- ZrReSe₄ [C2/m], nanosheet, layer count 2: MS-PBEl WF 5.32 eV
- HfTi₂AlN(110) [Cmcm], 6.0 Å slab: r²SCAN+SOC calculated VBM–CBM gap 0.00 eV
- L12 NbRu₃(311), 4.6 Å slab: HSE06 hybrid DFT WF 4.38 eV
- ZrGe₂O₆, thin film exposing the (101̄1) face, film thickness ~12 Å, plane indexed on the ordered lattice, S replacing the outermost O atoms: HSE06 hybrid DFT calculated lowest direct band-gap energy E_dir 3.901 eV
- Ti₂Al₅ [I4/mmm], neutral interstitial aluminum, 35-atom supercell, Ti-rich conditions: OFR2 (remark: doubtful: it includes the strain energy of another functional's geometry) formation enthalpy 3.14 eV
- Ge2BiSb3Se8 [Pm]: rev-vdW-DF2 (remark: doubtful: the gap is so narrow that the bands may be inverted) m_e* 0.15 m_e
- KNa3Nb4O12 [Im-3m]: r2SCAN meta-GGA (remark: doubtful) m_e* 0.42 m_e
- CdSiAs2 [P-4m2], In substituting for Si, 1 in 8: SOGGA energy of substitution -0.39 eV
- Mg₄Ag₃ [R3̄], neutral silver on the magnesium site (next to 6 Ag and 2 Mg), 28-site supercell: HSE06 hybrid DFT (remark: doubtful) density of states N(E) averaged over approximately E_F ± 0.4 eV 0.275 states/eV per atom
- ordered In₀.₄Ga₀.₆P₀.₂Sb₀.₈ [R3m]: PET-OMat-S (machine-learned potential) (remark: without LO-TO splitting) highest phonon wavenumber at q = 0 (without LO–TO splitting) 320 cm^-1
- Pb₃Sn₃Te₅Se [C2/m]: GGA-PBEsol mean Te–neighbor distance (6 nearest neighbors) 3.177 Å, mean Se–neighbor distance (6 nearest neighbors) 3.059 Å
- Pt₂PdAl [Fmmm], neutral platinum vacancy (12-fold site), supercell size: 32 atoms, reference: pure elements: r2SCAN meta-GGA formation enthalpy 1.89 eV
- Ag₂InBS₄(100) [I4̄], 8.3 Å slab: HSE06 hybrid DFT average nearest-neighbor distance ⟨d_NN⟩ 2.116 Å, height difference between the highest and lowest nuclei in the film 8.272 Å, min. internuclear distance 1.893 Å
- Ti₂ZnSn(100) [I4/mmm], 8.0 Å slab: MS1 density of states N(E) averaged over approximately E_F ± 0.2 eV 0.968 states/eV per atom
- Li₄Ca₃Si₂N₆ [C2/m], phosphorus substitutional on nitrogen (4-fold site), on 1 of 12 sublattice sites: HISS calculated widest gap in the density of states around E_F 3.758 eV, calculated HOMO-LUMO gap 3.758 eV
- Sc3GeN [P4/mbm], (101) surface, 3.5 Å film: HSE12+SOC (remark: doubtful: this k-mesh is coarse for a metal) ionization potential (IP) 2.96 eV
- In₄N₂PAs [P1], sulfur substitutional on nitrogen (site 1 of 2), on 1 of 8 sublattice sites: vdW-DF-cx density of states N(E) averaged over approximately E_F ± 0.4 eV 0.118 states/eV per atom
- CaLa₃Se₄ [Cmmm], sulfur substitutional on selenium (next to 2 Ca and 4 La), on 1 of 16 sublattice sites: HSE06 hybrid DFT density of states N(E) averaged over approximately E_F ± 0.4 eV 0.400 states/eV per atom
- Ca2AgIn, (100) film, about 10 Å thick ({110} on the underlying cubic axes), with Sr for the outermost Ca: HSE06 hybrid DFT WF 2.89 eV
- YPdSn [P31m], neutral Sn vacancy, 27-atom cell: GGA-PBEsol density of states N(E) averaged over approximately E_F ± 0.4 eV 0.479 states/eV per atom
- Mg₂Pd₄In₃(112̄0) [P3̄m1], 6.8 Å slab: r2SCAN meta-GGA calculated VBM–CBM gap 0.00 eV
- Mn₅FeCo₄ [P4/mmm]: MEAM (force field) Hill-averaged shear modulus G_H 37.93 GPa, Young's modulus (Voigt–Reuss–Hill average) 106.0 GPa, elastic modulus C11 180.9 GPa, elastic modulus C12 173.4 GPa, elastic modulus C13 160.3 GPa, elastic modulus C33 203.6 GPa
- Ba₂IrO₄(100) [I4/mmm], 8.0 Å slab: DFT-LDA density of states N(E) averaged over approximately E_F ± 0.2 eV 0.850 states/eV per atom
- HfPdSi [P21/m], neutral Hf vacancy (next to 5 Hf, 5 Pd and 5 Si), 36-atom cell, from the pure elements: r2SCAN meta-GGA formation enthalpy 3.54 eV
- MgSn2 [C2/m]: GGA-PBEsol min. internuclear distance 2.997 Å
- Y₄RuCu₃, thin film exposing the (110) face, approx. thickness 7 Å, Ni instead of the outermost Cu: HSE06 hybrid DFT calculated VBM–CBM gap 0.00 eV
- Ag₅InSn [C2/c], neutral indium vacancy, 28-site supercell: r2SCAN meta-GGA density of states N(E) averaged over approximately E_F ± 0.4 eV 0.270 states/eV per atom
- Zr₆Mn₇(101̄1) [R3̄m], 8.4 Å slab: GGA-PBEsol (remark: doubtful: the cells may be in different spin or electronic states, so their differences needn't come from the stated change) magnetization M 0.25 μB/atom
- LaIr₄Ge₆, thin film exposing the (001) face, film thickness ~9 Å, plane indexed on the ordered lattice, Sn replacing the outermost Ge atoms: SG4 density of states N(E) averaged over approximately E_F ± 0.2 eV 0.554 states/eV per atom
- MgMn₆P₄ [P6̄m2], neutral phosphorus vacancy (9-fold site), supercell size: 33 atoms, reference: pure elements: MACE-MPA-0 (machine-learned potential) formation enthalpy 3.35 eV
- tin(IV) sulfide [I4̄2d], antimony substitutional on tin, on 1 of 10 sublattice sites: r2SCAN meta-GGA cell length a 5.926 Å, c-axis lattice parameter 9.942 Å, average bond length at the dopant site (4 nearest neighbors) 2.510 Å, lattice volume change on a per-atom basis 1.056 %
- Au5Ga2Ge2 [C2/m], (110) surface, 10.5 Å film: GGA-PBEsol density of states N(E) averaged over approximately E_F ± 0.2 eV 0.350 states/eV per atom